Calculated properties

[HSE06] one N atom replacing one O atom in amorphous In-Ga oxide (In:Ga atomic ratio 1:5), O site originally coordinated by three Ga atoms at 1.83, 1.95 and 1.95 Å (remark: a learned potential made the glass; not checked against measurements, and a related check on crystals missed; one site in one model): energy change on filling the oxygen vacancy from ½N₂ (charge 0 before and -1 after, Fermi level at the conduction band edge, negative if favourable) = -0.22 eV, energy change on filling the oxygen vacancy from ½N₂ (charge +2 before and -1 after, Fermi level at the conduction band edge, negative if favourable) = -0.22 eV
[CCSD(T)//ωB97X-D3(BJ)] gas-phase MoF₄ fragmenting into MoF₃ and atomic fluorine (remark: not checked against measurements): BDE(0 K) = 4.45 eV
[RPBE//r2SCAN+rVV10] OH-terminated amorphous SiO₂ (4.1 OH/nm²), reaction O-H* + O-SiH2(NEt2)* → (O)2SiH2* + HNEt2 (later ligand exchange; following O-H* + SiH2(NEt2)2 → O-SiH2(NEt2)* + HNEt2; the grafted Si is bonded to one O of the surface), 1.45 nm² surface cell (remark: r2SCAN+rVV10 missed its lab check on barriers; may be largely strain; one patch of a glass that a learned potential made): forward activation energy = 0.53 eV, reverse activation barrier measured from the adsorbed final state = 0.57 eV, overall reaction barrier, maximum energy rise from any state to a subsequent state, including product desorption = 0.53 eV
[PBE0-D3(BJ) on r2SCAN+rVV10 geometries] As₂Se₃ glass, reaction As-As + H2O → As-OH + H-As of one molecule with one As-As bond, at one 2.57 Å bond picked as typical, with the attacked As bonded to 2 Se and 1 As, and the leaving As to 2 Se and 1 As at angles of 96° and 97° to the bond (remark: not checked against measurements; a learned potential made the glass): ΔE(free molecule + empty glass → pre-reaction complex) = -0.27 eV
[PBEsol] RuSi [Pm-3m], Co on Si's site: local magnetic moment of the Co defect atom, positive when parallel to the cell's total moment = 1.55 μ_B
[optB88-vdW//rev-vdW-DF2] NiF₂–NiSi(010) adsorption system (nickel/silicon surface termination, Miller indices in the b < a < c setting) (remark: the same calculation in rev-vdW-DF2 missed its lab check on binding energies; some starts fell apart, so it may be short-lived): harmonic Gibbs free energy of adsorption at 10 Pa and 200 °C = -2.01 eV, harmonic Gibbs free energy of adsorption at 10 Pa and 300 °C = -1.76 eV, harmonic Gibbs free energy of adsorption at 10 Pa and 400 °C = -1.50 eV
[rev-vdW-DF2] F_Ti in Ti₅Si₃(0001) (Si/Ti-terminated, site depth 0.2 Å), F moves off-site on relaxation (remark: this method missed its lab check on pure metals): incorporation energy of F in place of Ti (F supplied by gaseous HF minus ½ H₂, displaced atom going to crystalline Ti) = -0.59 eV, energy of the impurity at this site relative to the same kind of site 5.1 Å deep (negative means more stable here) = -2.07 eV
[transition-state theory on r2SCAN+rVV10] clean Ru(0001) surface, reaction [C6H15O3Si]* + Ru(chd)(CO)3 → [C6H15O3Si]Ru(chd)(CO)2* + CO (Ru(chd)(CO)3 = tricarbonyl(1,3-cyclohexadiene)ruthenium) at a full inhibitor layer of trimethoxy(propyl)silane (bound by Si(nPr)(OMe)3 → SiC6H15O3* + ½ H2; 1.9 per nm²), lateral cell area 1.57 nm², under 10 Pa of gas (remark: not checked against measurements; with estimated vibrations): log10 of the site-normalised net rate (s⁻¹) at 150 °C, parallel reactions not considered = -19.8, log10 of the site-normalised net rate (s⁻¹) at 250 °C, parallel reactions not considered = -16.8, log10 of the site-normalised net rate (s⁻¹) at 350 °C, parallel reactions not considered = -14.7
[optB88-vdW//rev-vdW-DF2] CH2C(O)CHC(CH)O adsorbed on Rh(111) precovered with 3.0 I per nm², 1.01 nm² cell (remark: the same calculation in rev-vdW-DF2 missed its lab check on clean surfaces): E_form (ref. CH₄(g), H₂O(g), H₂(g)) = 5.55 eV, change in adsorption energy relative to the clean surface (positive = weaker binding) = 0.08 eV
[HSE06 on r2SCAN+rVV10 geometries] GaN with 33.3% cation-site Gd doping in the layered-hexagonal (h-BN-type) phase, layers held planar, fully relaxed Ga₃₂Gd₁₆N₄₈ supercell, one special quasi-random structure (remark: not checked against measurements): energy relative to the wurtzite phase = 278.1 meV per formula unit
[BEEF-vdW on rev-vdW-DF2 geometries] bare Co(0001), ordered monolayer of the carboxylic acid C13H26O2 (R-COOH → RCOO* + ½ H2, R = dodecyl), 5.44 molecules per nm², 2 per cell (remark: not checked against measurements): ΔE_rxn per molecule (vs uncoated surface + gas, negative if favourable) = -1.33 eV, work function of the unfunctionalized surface = 5.14 eV
[ωB97M-V//ωB97X-D3(BJ)] reaction Hf(CH₃O)₄(g) + SiH₄(g) → Hf(CH₃O)₃(SiH₃)(g) + CH₃OH(g): Eckart tunnelling factor κ at 100 °C for the highest TS = 1, Eckart tunnelling factor κ at 200 °C for the highest TS = 1, Eckart tunnelling factor κ at 300 °C for the highest TS = 1, Eckart tunnelling factor κ at 400 °C for the highest TS = 1
[HSE06] wurtzite AlN [P6₃mc], Hᵢ–V_Al complex, charge 0, spin 1, about Cs symmetry, nucleus: Al with 4 N at 1.87 to 1.89 Å, 1.87 Å from the atom with the most spin, mean of 2 alike, the higher in isotropic coupling's size of 2 such (remark: the isotropic part lacks core polarization): smallest-magnitude principal component of A(²⁷Al) = -12.7 MHz, aluminum-27 A-tensor principal value ranked second by magnitude = -14.4 MHz, largest-magnitude principal value of the ²⁷Al hyperfine tensor = -14.6 MHz
[optB88-vdW//rev-vdW-DF2] Ta(NH₃)I₃* → TaI₃* + NH₃* on the N-terminated ε-TaN(10-11) surface (remark: this method puts whole depositions too far uphill): reaction energy at infinite separation of the adsorbed species = -0.66 eV
[transition-state theory on optB88-vdW//r2SCAN+rVV10] bare W(110), reaction Zr(NMe2)4 → C8H23N4Zr* + H* (by C-H scission; Zr(NMe2)4 = tetrakis(dimethylamido)zirconium) at a full inhibitor layer of (dimethylamino)trimethylsilane (bound by SiMe3(NMe2) → SiC5H14N* + ½ H2; 2.0 per nm²), 1.48 nm² cell, gas at 10 Pa (remark: not checked against measurements; a product has no bond to the surface, and might desorb; an unconfirmed saddle; the inhibitors move aside, over an unknown barrier; with estimated vibrations): log10(k_rev/s⁻¹) at 250 °C = 12.2
[LAK on r2SCAN geometries] Ga₂O₃ in the amorphous phase, Ga atom (bonded to 5 O; 3.49 Å from the defect) at an O vacancy holding one H (charge -1; as H on metal; the missing O was bonded to 3 Ga; nearest metals Ga at 1.6 Å, Ga at 1.6 Å, Ga at 2.1 Å, Ga at 3.3 Å and Ga at 3.4 Å) (remark: such values missed their lab check; a learned potential made the glass; metals trap two of the electrons, and in HSE06 such forms are almost never as stable as charge +1): ⁷¹Ga quadrupolar coupling constant C_Q = 10.0 MHz
[PBEsol on r2SCAN+rVV10 geometries] Mg-doped anatase TiO₂ with 1 Mg substituting for Ti and 1 oxygen vacancy per 12 formula units, lowest-energy configuration found, zero stress, space group P1, axes of the ideal anatase cell with a ≤ b (remark: this method missed its lab check): optical dielectric constant along the a axis = 6.18, ε_∞ along b = 5.75, optical dielectric constant along the c axis = 5.68
[PBE0-D3(BJ)//ωB97X-D3(BJ)] gas-phase formation of MoO₂(OOH)Br and HBr from MoO₂Br₂ and H₂O₂ by protonolysis (remark: the same calculation in ωB97M-V missed its lab check on activation energies): enthalpy barrier at 298 K with respect to the free reactants on the singlet potential energy surface = 38.8 kJ mol⁻¹
[r2SCAN] Pd [Fm-3m], Cl bound to a monovacancy, Cl coordinated by 12 Pd (remark: run without spin, though r2SCAN would give the crystal moments): nearest Cl–Pd separation = 2.48 angstrom, off-center displacement of Cl from the vacancy at the nearest ideal Pd site = 0.45 angstrom
[ωB97M-V/C-PCM//B3LYP-D4] aqueous-phase reaction between Si(OH)₃(CH₃) and NH₂OH forming CH₄ and Si(OH)₃(ONH₂), un-ionized molecules at 1 M in pure water, without explicit solvation (remark: checked against only a few measurements): ΔG_rxn at 25 °C = -90.7 kJ mol⁻¹
[LAK on r2SCAN geometries] reduced-density amorphous InGaZnO₄ (ρ = 5.53 g cm⁻³), Zn atom (bonded to 4 O; to 5 O without the defect; 2.61 Å from the defect) at an O vacancy holding one H (charge +1; as H on metal; the missing O was bonded to 1 In, 1 Ga and 2 Zn; nearest metals Ga at 1.9 Å, Zn at 2.0 Å, In at 2.3 Å, Zn at 2.6 Å and Ga at 3.5 Å) (remark: such values missed their lab check; a learned potential made the glass): C_Q(⁶⁷Zn) = -8.7 MHz
[LAK] Al₁₂Re [Im-3], crystal structure from r2SCAN: ρ₀ × λ, isotropic constant electron mean free path = 23.8 ×10⁻¹⁶ Ω m²
[ωB97M-V/SMD//B3LYP-D4] cleavage of the germanium–hydrogen bond by aqueous F⁻ in germanium modeled as a GeH(GeH₃)F–H cluster, 3 additional explicit water molecules, 1 M etchant, associative mechanism (remark: this method missed its lab check): free energy of the pre-reaction complex with respect to the isolated reactants at 25 °C = 36.3 kJ mol⁻¹, G(adduct intermediate) − G(separated reactants) at 25 °C = 18.6 kJ mol⁻¹, Gibbs free energy of TS2 (Ge–H bond cleavage with H transfer) relative to the separated reactants at 25 °C = 163.2 kJ mol⁻¹, free energy of the product complex with respect to the isolated reactants at 25 °C = -2.5 kJ mol⁻¹
[r2SCAN] amorphous In-Ga-Zn-O (In:Ga:Zn = 3:1:1), O atom (bonded to 2 In and 2 Ga; to 2 In and 1 Ga without the defect; 3.69 Å from the defect) at an O vacancy holding two H (charge 0; as two H on metals; the missing O was bonded to 1 In and 3 Zn; nearest metals Zn at 1.9 Å, Zn at 2.1 Å, In at 2.1 Å, Zn at 2.8 Å and Zn at 3.3 Å) (remark: such values missed their lab check; a learned potential made the glass): ¹⁷O NMR quadrupolar coupling parameter C_Q = 2.62 MHz, EFG asymmetry parameter η = 0.72
[ωB97X-D3(BJ)] gaseous InCl2(Me-amd)⁺, doublet, cation of: dichloro(N,N'-dimethylacetamidinato)indium: indium–chlorine distance (centre to ligand) = 2.265 angstrom, indium–nitrogen distance (centre to ligand) = 2.278 angstrom, chlorine–indium–chlorine angle = 136 deg, bond angle ∠(Cl–In–N) = 109 deg, nitrogen–indium–nitrogen angle = 57 deg
[HSE06 (partly with r2SCAN force constants) + T-matrix] zinc-blende InP [F-43m], Alᵢ defect, in the q = +3 charge state (remark: not checked against measurements; the defect's scattering is probably a little low; a weak resonance can come from the cell's size): frequency of resonant phonon scattering = 3.4 THz
[r2SCAN+rVV10] a-Al₂O₃ with a surface OH coverage of 7.2 per nm², reaction O-H* + AlMe2(OiPr) → O-AlMe(OiPr)* + CH4 (AlMe2(OiPr) = isopropoxodimethylaluminium) at a full inhibitor layer of acetylacetone (enol) (bound by Hacac + OH* → C5H7O2* + H2O; 3.6 per nm²), 1.11 nm² supercell (remark: not checked against measurements; one patch of a glass that a learned potential made; the slab has a lower form): E_TS − E(separated reactants) = -0.01 eV, activation barrier from the adsorbed state = 1.62 eV, increase in TS energy caused by the inhibitor, relative to the uninhibited surface, each at its best site = 1.89 eV, reaction energy with the products still adsorbed, referenced to the separated reactants = -1.90 eV, overall reaction energy, separated reactants to separated products = -1.86 eV
[ωB97M-V//ωB97X-D3(BJ)] the gas-phase dissociation WF2(OH)⁻ → WF(OH) + F⁻ (remark: not checked against measurements; a ground state's spin is unsure): dissociation energy D_0 = 2.94 eV
[rev-vdW-DF2//r2SCAN+rVV10] H/Si(001)-(2×1), H-covered everywhere but the reaction site, reaction AsH2C(CH3)3(g) → AsHC(CH3)3* + H* (dissociative adsorption) at the two atoms of one dimer (bare Ge and bare Ge), 2.36 nm² surface cell (remark: not checked against measurements): pre-reaction adsorption energy, negative when bound = -1.09 eV, energy of reaction, from isolated reactants to product = -1.83 eV
[B3LYP-D4/C-PCM with no outer waters] TiF₂(H₂O)₄⁺ (aq), doublet state, octahedral geometry: largest harmonic vibrational wave number ν̃ = 3818 cm^-1
[r2SCAN+rVV10] a Si dangling bond (backed by three C) near the interface of SiO2 on 4H-SiC(11-20), 0.8 Å into the 4H-SiC from interface 2, total charge 0, reaction: Si• + H2 → Si-H + H (remark: one path at one site in one model; the H2 is bound to the site; the same calculation in HSE06 missed its lab check): forward activation energy = 0.09 eV, activation energy for the reverse reaction, E_a,r = 0.05 eV, energy difference between final and initial states, E_f − E_i = 0.04 eV
[CCSD(T)//PBE0-D3(BJ)] gas-phase reaction GeCl4 + H2O → GeCl3(OH) + HCl (remark: not checked against measurements): ΔH(298 K) of reaction = 22.6 kJ mol⁻¹